Calculated properties

## weberite-type La$_{3}$NbO$_{7}$ (Pnma), under biaxial strain of -2.4% in the (100) plane
optPBE-vdW results
calculated VBM–CBM gap: 3.00 eV
measured: unstrained La3NbO7 (phase not stated): band gap 3.9 eV (powder)

## FeRhNi$_{2}$ (P4/mmm)
r2SCAN+SOC results
electronic DOS in a window of about ±0.2 eV centered on the Fermi energy: 0.528 states/eV per atom
maximum spin magnetic moment on a single atom: 3.237 μ_B
largest orbital moment magnitude on any atom: 0.048 μ_B

## germanium carbide (GeC) (R3m)
r²SCAN results
calculated smallest direct gap: 3.558 eV

## Ni5In3 (Cmmm), +0.8% biaxial strain in the (010) plane
SevenNet-l3i5 (machine-learned potential) results
V/N: 14.5 Å^3/atom